Co7Ni [I4/mmm] (in the unit cell of Co7Ir) was studied in r2SCAN, where its total magnetic moment per atom equals 1.78 Bohr magnetons per atom.
Y6FeBi2 [P-62m] (on the lattice of Y6FeSb2) was studied in LDA, where its total magnetic moment per atom equals 0.00 Bohr magnetons per atom.
Within r2SCAN, CoIn2Ni9 [P4/mmm] is found to have a total magnetic moment per atom of 0.53 Bohr magnetons per atom.
Within r2SCAN, K2OsBr6 [Fm-3m] is found to have a total magnetic moment per atom of 0.22 Bohr magnetons per atom.
zircon-type GdVO4 (uniaxial [001] strain of -2.4%) was studied in MVS, where its total magnetic moment per atom equals 1.17 Bohr magnetons per atom.
Within HISS, Mo2Ta2S5Te3 [P3m1] (remark: doubtful) is found to have a total magnetic moment per atom of 0.12 Bohr magnetons per atom.
Within HSE06, La3TiAl2O9 [P-3m1] (P = 12 GPa) is found to have a total magnetic moment per atom of 0.07 Bohr magnetons per atom.
PbNiC2O6 [R-3m] (at 2.5 GPa) was studied in r2SCAN, where its total magnetic moment per atom equals 0.20 Bohr magnetons per atom.
Within PBEsol, CoAu4Ni2Cu [P4mm] is found to have a total magnetic moment per atom of 0.27 Bohr magnetons per atom.
Within OFR2, Fe5GaAl4 [P4/mmm] is found to have a total magnetic moment per atom of 0.35 Bohr magnetons per atom.
Within HSE06, BaCu3O4 [Cmmm] (uniaxial [100] strain of -2.25%) (remark: doubtful) is found to have a total magnetic moment per atom of 0.12 Bohr magnetons per atom.
Within LDA, HfTiVTe6 [P3m1] (biaxial ε_∥ = +0.8%, (0001) plane) is found to have a total magnetic moment per atom of 0.14 Bohr magnetons per atom.
ZrRuCo4 [F-43m] (biaxial ε_∥ = +2%, (001) plane) was studied in r2SCAN, where its total magnetic moment per atom equals 1.26 Bohr magnetons per atom.
Within PBEsol+SOC, CoIrCuZn [F-43m] is found to have a total magnetic moment per atom of 0.52 Bohr magnetons per atom.
Within PBEsol, Fe3N [P6322] (up-up-down-down antiferromagnetic order) is found to have a total magnetic moment per atom of 0.00 Bohr magnetons per atom. Experiment gives Fe3N (ε, P6322) a saturation moment per atom of 1.49 μB (298 K).
Within rev-vdW-DF2, VPtS4 [P2/m] (in the unit cell of NbPtS4) is found to have a total magnetic moment per atom of 0.17 Bohr magnetons per atom.